First-principles data

Q: What does r²SCAN give for ScCoAl₅ (space group I4/mmm, no. 139)?
A: The energy of formation is -0.4 eV/atom.

Q: What does DD-r²SCANH with spin-orbit coupling give for Sr₂NiH₄ (space group Pnma, no. 62)?
A: The calculated band gap is 2.5 eV.

Task: estimate the r²SCAN result for magnesium nitride chloride (space group R-3m, no. 166).
Answer: volume 15 Å³/atom

Q: What does GGA-PBE give for SrRu2GaGe (space group Fdd2)?
A: The volume is 21 Å³/atom.

Q: What does r²SCAN give for Mo₆Mn₆P₇ (space group P-6, no. 174)?
A: The energy of formation is -0.6 eV/atom.

Q: What does r²SCAN give for NaLaNb₂O₇ (space group I-4m2, no. 119)?
A: The volume is 15 Å³/atom.

Q: What does r²SCAN+U give for CaMnO₂ (space group I4₁/amd, no. 141)?
A: The density is 4.28 g/cm³ and the energy above competing phases is 17 meV/atom.

Q: What does r²SCAN+D4 give for GaGe2Br7 (space group C2/m)?
A: The net moment is 0.0 μB/atom.

Q: What does r²SCAN give for hexagonal gadolinium(III) chloride?
A: The density is 4.46 g/cm³ and the cohesive energy is 4.58 eV/atom.
In experiments on GdCl3 (P63/m), the density is 4.52 g/cm³.

Task: estimate the HSE06 result for Cu₄NbS₄Cl (space group C2, no. 5).
Answer: calculated least direct gap 2.44 eV

Q: What does GGA-PBE give for Sr₂Sb₂O₂Se₃ (space group C2/m, no. 12)?
A: The net moment is 0.0 μB/atom.

Task: estimate the GGA-PBE result for Li2CN2 (space group I4/mmm).
Answer: energy of formation -0.7 eV/atom